First-principles data

With r2SCAN, we obtain for CaFe₂Al₃ intermetallic [P4/mmm, no. 123] (at the lattice parameters of CaRu₂Al₃) (remark: without LO-TO splitting) a highest optical phonon frequency at Γ of 340 cm⁻¹. Calculations on SnSc4Te7 [P-3m1] with r2SCAN+rVV10 (remark: without LO-TO splitting) yield a highest optical phonon frequency at Γ of 248 cm⁻¹. Calculations on ScSbSe₃ [P2₁/m, no. 11] (+1% axial strain in the [100] direction) with r2SCAN+D3(BJ) (remark: without LO-TO splitting) yield a highest optical phonon frequency at Γ of 269 cm⁻¹. Calculations on TaPt₈ intermetallic [I4/mmm, no. 139] (-0.8% axial strain in the [100] direction) with PET-OMat-S (machine-learned potential) (remark: without LO-TO splitting) yield a highest optical phonon frequency at Γ of 173 cm⁻¹. With r2SCAN, we obtain for cadmium mercury zinc telluride (CdHg₂ZnTe₄) [P3m1, no. 156] (remark: without LO-TO splitting) a highest optical phonon frequency at Γ of 176 cm⁻¹. Calculations on cadmium mercury selenide (CdHg₂Se₃) [P3m1, no. 156] with PBEsol (remark: without LO-TO splitting) yield a highest optical phonon frequency at Γ of 182 cm⁻¹. Calculations on SrCaAgP [F-43m] with AM05 (remark: without LO-TO splitting) yield a highest optical phonon frequency at Γ of 162 cm⁻¹. Calculations on manganese niobium vanadium oxide (MnNbVO₆) [P1, no. 1] (at the lattice parameters of CuNbVO₆) with SevenNet-l3i5 (machine-learned potential) (remark: without LO-TO splitting) yield a highest optical phonon frequency at Γ of 893 cm⁻¹. With HSE06, we obtain for open-framework Si (Si24) [Cmcm, no. 63] ([010], [001] shear strain component = +1.12%) (remark: without LO-TO splitting) a highest optical phonon frequency at Γ of 545 cm⁻¹. Experiment gives unstrained Si (diamond, Fd-3m) a highest zone-centre phonon of 519.5 cm⁻¹ (Raman). Calculations on palladium nickel indium antimonide (PdNi₂InSb) [P3m1, no. 156] (at a pressure of 2.5 GPa) with MACE-MPA-0 (machine-learned potential) (remark: without LO-TO splitting) yield a highest optical phonon frequency at Γ of 250 cm⁻¹. Calculations on NbMoSe₃Te [P3m1, no. 156] (biaxial ε_∥ = -2%, (0001) plane) with r2SCAN+D3(BJ) (remark: without LO-TO splitting) yield a highest optical phonon frequency at Γ of 317 cm⁻¹. With r2SCAN+rVV10, we obtain for WMo₂Se₂Te₄ [P3m1, no. 156] (remark: without LO-TO splitting) a highest optical phonon frequency at Γ of 296 cm⁻¹. With rVV10, we obtain for niobium fluoride (NbF₄) [I4/mmm, no. 139] (+2% axial strain in the [100] direction) (remark: without LO-TO splitting) a highest optical phonon frequency at Γ of 598 cm⁻¹. With PET-OMat-S+D3(BJ) (machine-learned potential), we obtain for Cu2Ga2STe3 [C2] (+1.8% shear strain between [100] and [010]) (remark: without LO-TO splitting) a highest optical phonon frequency at Γ of 304 cm⁻¹. Calculations on Ba2Cu3AgO4 [C2/m] (at 4.5 GPa) with r2SCAN (remark: without LO-TO splitting) yield a highest optical phonon frequency at Γ of 646 cm⁻¹. Calculations on Al₃P₂As [I4̄m2, no. 119] ((001) in-plane biaxial strain of +1.5%, no out-of-plane cell relaxation) with GFN1-xTB (tight binding) (remark: without LO-TO splitting) yield a highest optical phonon frequency at Γ of 388 cm⁻¹.